Au<sub>2</sub>Y<sub>2</sub>Te (space group No. 187)
functional: PBEsol
C<sub>33</sub>: 88.33 GPa
C<sub>44</sub>: 8.91 GPa
isotropic Poisson ratio (VRH): 0.420
v<sub>L</sub> (polycrystal): 3.215 km/s
polycrystalline transverse sound velocity: 1.196 km/s
θ<sub>D</sub> from elastic constants: 136.9 K

SnZr3STe7 (space group P3m1), -1.2% biaxial strain in the (0001) plane
functional: MS-PBEl
calculated energy gap: 0.0 eV

L12 Mn<sub>3</sub>Ge (space group No. 221), +1% biaxial strain in the (001) plane
functional: PBEsol
magnetization M: 1.3 Bohr magnetons per atom
lab value: unstrained Mn3Ge (D0_22, I4/mmm): saturation moment per atom = 0.23 μB (298 K, composition Mn3.4Ge)

Al<sub>2</sub>CaSrSi<sub>2</sub>O<sub>8</sub>F<sub>2</sub> (space group No. 5), -2.25% biaxial strain in the (010) plane, other dimensions held
functional: PBEsol
static relative permittivity: 9